Calculated properties

[r²SCAN] InGaZnO4 [P2/m], vacancy of Ga, Ga and Zn ordered in rows, charge -3: 2-atom average of the Ga net atomic charge (Bader) at 3.3 Å from the defect center = 1.91 e, 2-atom average of the In net atomic charge (Bader) at 3.6 Å from the defect center = 1.92 e
[HSE] α-quartz silicon(IV) oxide [No. 154], complex formed by a Ge dopant on a Si site and a Ge dopant on a Si site, charge -1, spin 1/2, about C1 symmetry, nucleus: O with 1 Si at 1.59 Å and 1 Ge at 1.85 Å, 1.85 Å from the atom with the most spin (remark: this charge is never the stable one): local p-channel spin population (PAW-sphere projection) = 0.120 electrons